First-principles data

rhombohedral RbFePdF₆ in R-3m was studied in r2SCAN+U, where its calculated Eg^dir equals 2.24 eV. Within DFT (r2SCAN), tetragonal UCoIrAlSi in P4/nmm is found to have a net magnetization of 0.00 Bohr magnetons per atom. rhombohedral CuGeBr₃ in R-3c was studied in vdW-DF-cx, where its heat of formation equals -0.38 eV per atom. In experiments on LiH4BO4 (Pbca), the formation enthalpy is -1627.5 kJ/mol. monoclinic LiH₄BO₄ in C2 was studied in r2SCAN+rVV10, where its heat of formation equals -1.67 eV per atom. Within hybrid DFT (HSE06), tetragonal Sr₅CaPb₃ in P4/nmm is found to have a calculated band gap of 0.82 eV. Within r2SCAN+U+rVV10, monoclinic MnVO₄ in C2/m is found to have a mass per unit volume of 4.02 g/cm³ and a decomposition energy ΔEd (compound minus competing phases) of 31 meV per atom. Within hybrid DFT (HSE06), orthorhombic SrLa₂ON₂ in Immm is found to have a net magnetization of 0.00 Bohr magnetons per atom. Within r2SCAN+U, tetragonal Cs₂MnF₅ in P4/mmm is found to have a mass per unit volume of 3.97 g/cm³ and a decomposition energy ΔEd (compound minus competing phases) of -35 meV per atom.